When Ge substituting for Te in 1T-HfTe2 (space group P-3m1) (1 in 18) is calculated with DFT (LDA) (remark: doubtful: it includes the strain energy of another functional's geometry), the energy of substitution is 2.14 eV.

We ran DFT-r2SCAN on neutral Vac_O (5-fold site) in Na4UO5 (space group I4/m) (40-atom cell, from the pure elements) (remark: doubtful: it includes the strain energy of another functional's geometry) and found that its formation energy E_f is 5.16 eV.